baddeleyite-type hafnium(IV) oxide, Hf-site Sn next to O-site S, charge -1, spin 1/2, on the O site with 3 Hf at a mean 2.08 Å, about C1 symmetry, nucleus: O with 2 Hf at 2.01 to 2.09 Å and 1 Sn at 2.04 Å, 2.04 Å from the atom with the most spin
functional: HSE06
remark: this charge is never the stable one
smallest-magnitude principal value of the ¹⁷O hyperfine tensor: -35.9 MHz
¹⁷O principal hyperfine coupling constant (middle by magnitude): -36.0 MHz
principal component of A(¹⁷O) with the largest absolute value: -54.9 MHz
core correction A1c to the ¹⁷O Fermi-contact hyperfine coupling: 4.44 MHz

θ-aluminum(III) oxide (C2/m), Al-site Ga next to O-site F, charge 0, spin 1/2, on the Al site with 4 O at a mean 1.77 Å and the O site with 3 Al at a mean 1.83 Å, about Cs symmetry, nucleus: O with 3 Al at 1.76 to 1.88 Å, 3.19 Å from the atom with the most spin, mean of 2 alike
functional: HSE06
remark: this charge is never the stable one
smallest-magnitude principal value of the ¹⁷O hyperfine tensor: -19.1 MHz
¹⁷O principal hyperfine coupling constant (middle by magnitude): -19.3 MHz
principal component of A(¹⁷O) with the largest absolute value: -25.6 MHz
core correction A1c to the ¹⁷O Fermi-contact hyperfine coupling: 1.20 MHz

monoclinic zirconium(IV) oxide, Zr-site Rh, charge +1, spin 1, about C1 symmetry, nucleus: O with 1 Rh at 2.03 Å and 3 Zr at 2.19 to 2.32 Å, 2.03 Å from the atom with the most spin
functional: HSE06
smallest-magnitude principal value of the ¹⁷O hyperfine tensor: -1.73 MHz
¹⁷O principal hyperfine coupling constant (middle by magnitude): -3.90 MHz
principal component of A(¹⁷O) with the largest absolute value: 5.61 MHz
core correction A1c to the ¹⁷O Fermi-contact hyperfine coupling: 2.67 MHz